Simulation summary

* Y3Ni8Ga (Cm, #8), neutral V_{Y} (next to 3 Ga, 12 Ni and 1 Y), 36-atom cell, from the pure elements: r2SCAN+SOC (remark: doubtful: it includes the strain energy of another functional's geometry) formation energy 1.6 eV